Simulation summary

According to HSE06, Na3Mg2NpO6 (space group C2/m, No. 12) has a calculated lowest direct bandgap of 3.10 eV.
According to HSE06, ordered CuAlTe1.5S0.5 (space group C2, No. 5) has a calculated lowest direct bandgap of 2.06 eV, a calculated electronic band gap E_g with SOC included of 1.94 eV and a calculated minimum direct band gap with spin-orbit coupling of 1.94 eV.